Compound; System; Theory; Surface energy [J/m²]; lab value
zinc-blende ZnTe; (110)-oriented surface, 10.9-Å-thick slab; PBE; 0.2; surface energy = 0.56 J/m² ((110) face, fracture energy, fracture experiments)